K2ClBr (R-3m), -1% biaxial strain in the (0001) plane
functional: PBE0@PBE
calculated smallest direct gap: 6.610 eV

ScGaAlN<sub>3</sub> (I4mm), (001) biaxial strain, ε = -3%
functional: LDA
calculated smallest direct gap: 0.537 eV

Mg<sub>6</sub>S<sub>4</sub>TeSe (P3), (0001) biaxial strain, ε = -1.2%
functional: LDA
calculated smallest direct gap: 2.372 eV

ScBiO<sub>3</sub> (Cc), (100) biaxial strain, ε = -2.4%
functional: PBE
calculated smallest direct gap: 2.616 eV

Cu3TaAs2I2 (Cmm2), -1.5% biaxial strain in the (010) plane
functional: HSE06
calculated smallest direct gap: 1.339 eV

Sc<sub>2</sub>YAlO<sub>6</sub> (P-6m2)
functional: PBE0
calculated smallest direct gap: 5.888 eV

ordered GaAs<sub>0.5</sub>P<sub>0.5</sub> (P3m1)
functional: HSE06@PBE
calculated smallest direct gap: 1.721 eV
lab value: GaAs0.5P0.5 (alloy, F-43m): smallest direct gap = 2.04 eV (polycrystal, 1e+17 carriers per cm³, 300 K, electroreflectance)

In<sub>2</sub>GaAlS<sub>6</sub> (P-6m2)
functional: GW (G0W0 from PBE)
calculated smallest direct gap: 0.903 eV